Computed values

## MgHgI2 [P63/mmc], neutral I vacancy, 32-atom cell, from the pure elements
PET-OMat-S (machine-learned potential) results
defect formation enthalpy ΔHf: 3.08 eV

## Sc5Sn2Sb [I4/mcm], neutral Sb-on-Sc antisite (14-fold site), 32-atom cell, from the pure elements
r²SCAN results
defect formation enthalpy ΔHf: 1.89 eV

## ordered CdS0.25Se0.75 [Pm, #6], neutral S self-interstitial, 32-atom cell, chemical potentials of the pure elements
r²SCAN results
defect formation enthalpy ΔHf: 1.43 eV

## Nb4MoGe3 [C2/c, #15], neutral Ge on the Mo site, 32-atom cell, chemical potentials of the pure elements
r²SCAN results
defect formation enthalpy ΔHf: 1.37 eV

## SnPt3S4Se4 [P3m1], neutral Sn vacancy, 48-atom cell, from the pure elements
LDA results
remark: doubtful: it includes the strain energy of another functional's geometry
defect formation enthalpy ΔHf: 5.07 eV

## Pb3CdSn3Te7 [P1, #1], neutral Cd on the Te site (site 4 of 7), 28-atom cell, chemical potentials of the pure elements
r2SCAN+rVV10 results
defect formation enthalpy ΔHf: 2.14 eV

## CaNiCuSi2 [I-4m2, #119], neutral vacant Ca site, 25-atom cell, chemical potentials of the pure elements
MS-B86bl results
remark: doubtful: it includes the strain energy of another functional's geometry
defect formation enthalpy ΔHf: 3.53 eV

## InAlPAs [R3m], neutral Al-on-P antisite (next to 1 Al and 3 In), 32-atom cell, from the pure elements
LDA results
remark: doubtful: it includes the strain energy of another functional's geometry
defect formation enthalpy ΔHf: 2.61 eV

## gold [R-3m, #166], neutral O interstitial defect, 27-atom cell, chemical potentials of the pure elements
HSE06+D3(BJ) results
remark: doubtful: it includes the strain energy of another functional's geometry
defect formation enthalpy ΔHf: 2.03 eV

## BaMg3Ga2 [P-1], neutral Mg vacancy (next to 4 Ga and 5 Mg), 36-atom cell, from the pure elements
r²SCAN results
defect formation enthalpy ΔHf: 1.40 eV

## ordered Si0.5Sn0.5 [C2, #5], neutral vacant Sn site (site 3 of 3), supercell size: 30 atoms, chemical potential limit: Sn-rich
PET-OMAD-S (machine-learned potential) results
defect formation enthalpy ΔHf: 1.61 eV

## Co3GaAl3 [R-3m, #166], neutral Al on the Ga site, 28-atom cell, chemical potentials of the pure elements
optB88-vdW results
remark: doubtful: it includes the strain energy of another functional's geometry
defect formation enthalpy ΔHf: -0.52 eV

## Pt6PdSn [P4/mmm, #123], neutral vacant Sn site, 32-atom cell, chemical potentials of the pure elements
MS-B86bl results
remark: doubtful: it includes the strain energy of another functional's geometry
defect formation enthalpy ΔHf: 2.59 eV

## Tl2PdBr4 [P4/mmm], neutral Tl vacancy, 28-atom cell, from the pure elements
HSE results
remark: doubtful: it includes the strain energy of another functional's geometry
defect formation enthalpy ΔHf: 2.75 eV

## Sr2Pt3AuSi4 [P-4m2, #115], neutral Pt on the Au site, 40-atom cell, chemical potentials of the pure elements
optB86b-vdW results
remark: doubtful: it includes the strain energy of another functional's geometry
defect formation enthalpy ΔHf: -1.04 eV

## ordered Ge0.6Si0.4 [C2/c, #15], neutral Ge self-interstitial, supercell size: 50 atoms, chemical potential limit: Ge-rich
GGA-PBEsol results
remark: doubtful
defect formation enthalpy ΔHf: 3.27 eV

## YAgSnTe3 [P21/m], neutral Y-on-Ag antisite, 24-atom cell, from the pure elements
vdW-DF-cx results
remark: doubtful: it includes the strain energy of another functional's geometry
defect formation enthalpy ΔHf: -1.31 eV

## SrMg2Ag2Sn2 [R-3m], neutral Sn interstitial, 28-atom cell, from the pure elements
HSE results
remark: doubtful: it includes the strain energy of another functional's geometry
defect formation enthalpy ΔHf: 1.73 eV

## CaMg6Y2 [P-31m, #162], neutral vacant Ca site, 54-atom cell, chemical potentials of the pure elements
PET-MAD-S 1.6 (machine-learned potential) results
defect formation enthalpy ΔHf: 1.25 eV

## RhCo2Al4 [R-3m, #166], neutral vacant Rh site, 28-atom cell, chemical potentials of the pure elements
HSE results
remark: doubtful: it includes the strain energy of another functional's geometry
defect formation enthalpy ΔHf: 3.15 eV

## SnSi2As4 [P-42m], neutral Si interstitial, 28-atom cell, from the pure elements
SevenNet-l3i5 (machine-learned potential) results
remark: doubtful
defect formation enthalpy ΔHf: 1.24 eV

## Sc5Co2Au [Fmmm, #69], neutral vacant Co site (site 2 of 2), 32-atom cell, chemical potentials of the pure elements
GAM results
remark: doubtful: it includes the strain energy of another functional's geometry
defect formation enthalpy ΔHf: 0.72 eV

## ordered AlAs0.6Sb0.4 [R3m, #160], neutral As on the Al site (site 5 of 5), 40-atom cell, chemical potentials of the pure elements
HSE results
remark: doubtful: it includes the strain energy of another functional's geometry
defect formation enthalpy ΔHf: 2.30 eV

## La2Pd5Ge2 [P4/mmm], neutral Pd vacancy (14-fold site), 36-atom cell, from the pure elements
rev-vdW-DF2 results
remark: doubtful: it includes the strain energy of another functional's geometry
defect formation enthalpy ΔHf: 1.81 eV

## MgMn2Te4 [I41/amd, #141], neutral vacant Mn site, 28-atom cell, chemical potentials of the pure elements
PET-OMat-S (machine-learned potential) results
defect formation enthalpy ΔHf: 1.35 eV

## LiMnAs [P4/nmm, #129], neutral As on the Mn site, 24-atom cell, chemical potentials of the pure elements
SevenNet-l3i5 (machine-learned potential) results
defect formation enthalpy ΔHf: 1.18 eV

## molybdic anhydride [Pnna, #52], neutral Li interstitial defect, supercell size: 32 atoms, chemical potential limit: Mo-rich
rSCAN results
remark: doubtful: it includes the strain energy of another functional's geometry
defect formation enthalpy ΔHf: -2.52 eV

## CsKSeF6 [P312, #149], neutral H interstitial defect, 27-atom cell, chemical potentials of the pure elements
HSE results
remark: doubtful: it includes the strain energy of another functional's geometry
defect formation enthalpy ΔHf: 2.31 eV

## LaAuSTe [Pbcm], neutral Au vacancy, 32-atom cell, from the pure elements
HSE results
remark: doubtful: it includes the strain energy of another functional's geometry
defect formation enthalpy ΔHf: 0.85 eV

## Hf5TiC6 [P4/mmm], neutral C vacancy (site 3 of 4), 48-atom cell, from the pure elements
PET-OMAD-S (machine-learned potential) results
defect formation enthalpy ΔHf: 0.88 eV

## SnGe5Si8 [R3m], neutral Ge interstitial, 42-atom cell, from the pure elements
optB88-vdW results
remark: doubtful: it includes the strain energy of another functional's geometry
defect formation enthalpy ΔHf: 3.02 eV

## VNi14Ge [P4/mmm, #123], neutral O interstitial defect, 32-atom cell, chemical potentials of the pure elements
r2SCAN+rVV10 results
remark: doubtful: it includes the strain energy of another functional's geometry
defect formation enthalpy ΔHf: -0.02 eV